Calculated properties

## Fe3Ti2Zr (space group P4/mmm, #123), neutral Ti-site vacancy (V_Ti), 54-atom cell, from the pure elements
r²SCAN results
remark: doubtful
defect formation energy: 4.28 eV